Computed values

According to r2SCAN, from the optical spectrum, NbTeSe [P3m1] has an ω_p,intra of 1.37 eV. At the r2SCAN+rVV10 level, barium magnesium fluoride (BaMgF4) [Cmc21] shows a mass per unit volume of 4.65 g/cm³, an E_compound − E_competing phases of 8 meV atom⁻¹ and an energy of cohesion of 5.32 eV atom⁻¹. In the lab, BaMgF4 (Cmc21) shows a density of 4.5 g/cm³. According to r2SCAN with independent particles and r2SCANh's gap, where absorption reaches 1 per μm, AsSe2 [C2] (gap: own, wavelength: 589, thickness: 500) (remark: by direct transitions alone, 0.26 eV above the indirect gap) has a photon energy at α = 1 × 10⁴ cm⁻¹ of 2.30 eV. According to Boltzmann equation in r2SCAN+rVV10, bismuth dioxide (BiO2) [C2/c] has a r2SCAN BTE coherent share of κ_lat at 300 K of 5.54 %, a ratio of largest to smallest principal lattice thermal conductivity at 300 K from the phonon Boltzmann equation at the r²SCAN level of 1.73, a r2SCAN BTE phonon thermal conductivity κ_ph in the direction of poorest heat conduction at 300 K of 3.79 W/m-K, a mean phonon Γ/ω at 300 K (r2SCAN BTE) of 2.03 %, an orientation-averaged phonon thermal conductivity at 300 K from r²SCAN Boltzmann transport calculations of 4.92 W/m-K and an average lattice thermal conductivity at 300 K for a grain size of 20 nm (r2SCAN+rVV10) of 2.45 W/m-K. At the AMSET without the carriers' screening of phonons (r2SCAN's bands fitted to HSE06's, with spin-orbit coupling) level, chalcopyrite cadmium germanium phosphide shows an n-type Seebeck coefficient S (10¹⁹ cm⁻³, 600 K, AMSET) of -394 μV/K, an intrinsic electron–polar-phonon scattering rate at 600 K of 29.0 per ps, a ratio of POP to total scattering rate for electrons in the pristine crystal at T = 600 K of 84 % and a σ (AMSET, n_e = 10¹⁹ cm⁻³, T = 600 K) of 168 S/cm. According to r2SCAN+U, MnCr2O8 [P-3] has a bulk modulus of 20 GPa. According to r2SCAN+rVV10, Na4As3 [Cmcm] has a calculated band gap of 0.00 eV. According to r2SCAN+rVV10, the (0001) Bi2Si3O9 surface [P63/m] has a surface energy γ of 0.65 J/m². According to r2SCAN+rVV10, Ga2SnTe [I-42d] has a largest principal value of the r2SCAN BTE lattice thermal conductivity tensor at 300 K of 9.72 W/m-K. According to r2SCAN+rVV10, from the optical spectrum, Chevrel-phase NdMo6S8 (wavelength: 633, thickness: 10) has an ω_p,intra of 1.48 eV. At the r2SCAN level, In3GeO6 [R-3] shows a volume per atom of 12.6 Å³ per atom. At the PBEsol level, Zr6PdZn [Pm-3] shows a mass per unit volume of 7.53 g/cm³, an E_compound − E_competing phases of 29 meV atom⁻¹ and a density of states at the Fermi level of 1.40 per eV per atom. At the r2SCAN level, the (100) Mn3Zn11 surface [Cmmm] shows a surface energy γ of 1.21 J/m². At the r2SCAN level, the (010) surface of Co6Ge2B [Amm2] shows a work function φ of 4.65 eV. According to r2SCAN, the (10-14) surface of La2NiOsO6 [R-3] has a surface energy γ of 1.19 J/m². At the r2SCAN level, the (01-12) Ag3In2 surface [P-3m1] shows a work function φ of 4.38 eV. According to r2SCAN+rVV10, K2TlGdI6 [R3] has a calculated band gap of 2.45 eV. At the r2SCAN level, Sr2Ir2Cu [Immm] shows a calculated band gap of 0.00 eV. According to r2SCAN, double perovskite Sr2CdWO6 [P21/c] has a mass per unit volume of 6.90 g/cm³, an E_compound − E_competing phases of -6 meV atom⁻¹ and an energy of cohesion of 5.60 eV atom⁻¹. According to TASK, Ba3MgTa2O9 [P-3m1] has a calculated energy difference ΔE_g between the smallest direct and fundamental band gaps in TASK of 0.17 eV. At the r2SCAN, from the Fermi surface level, Li2Si [R-3m] shows a ⟨ħω_p⟩ of 4.15 eV. According to a model fitted to full electron-phonon transport (PBEsol, on bands fitted to HSE06's, with spin-orbit coupling), Cu2MgSiTe4 [I-42m] has an optimal orientation-averaged n-type S²σ from a model fitted to full e-ph matrix elements of 18 μW/(cm K²). According to Ziman's formula (on r2SCAN's electron-phonon coupling, with PBEsol's spin-orbit correction), SrPtCd [Pnma] has a phonon-limited TCR at 300 K (r2SCAN, including any SOC correction) of 0.344 % per K. According to r2SCAN, Pd3Sn2As [Cmc21] has a ΔE_f of -0.44 eV atom⁻¹.